First-principles data

## Y<sub>3</sub>N<sub>2</sub> (#166)
r²SCAN+D4 results
D<sub>calc</sub>: 5.33 g cm⁻³
energy above the lowest-energy combination of other phases: 37 meV atom⁻¹
DOS(E<sub>F</sub>): 0.39 per eV per atom

## TiFeIrGa (#216)
r2SCAN results
D<sub>calc</sub>: 11.43 g cm⁻³
energy above the lowest-energy combination of other phases: 46 meV atom⁻¹
cohesive energy per atom: 5.43 eV/atom